formula & symmetry & system & method & remark & result \\
\hline
monoclinic Sr$_{2}$CaWO$_{6}$ & - & - & a search for surface states (r2SCAN) & may differ on a face or cut of like energy & calculated reach of empty surface states into the gap 0.00 eV; calculated reach of filled surface states into the gap 0.64 eV; calculated part of the gap that surface states fill 0.64 eV \\
ZnBeSi2N4 & I-4 & compare: mixture & BEEF-vdW against the same mixture relaxed again & - & energy in BEEF-vdW above the mixture of its competing phases 53 meV per atom \\